Computed values

amorphous InGaZnO4 (cooled at 270 K/ps), In atom (with a share of the trapped electrons; neighbours O at 2.11, 2.18, 2.19, 2.44 and 2.58 Å; nearest metal Ga at 2.72 Å; 1.71 Å from the defect) at an O vacancy (charge 0; the missing O was bonded to 2 In and 1 Ga; nearest metals Ga at 1.6 Å, In at 1.7 Å, In at 2.5 Å, In at 3.5 Å and In at 3.5 Å) by LAK ΔSCF on r2SCAN geometries (remark: not checked against measurements; a learned potential made the glass) -> ΔBE(In 3d) relative to the In mean in the defect-free film -0.03 eV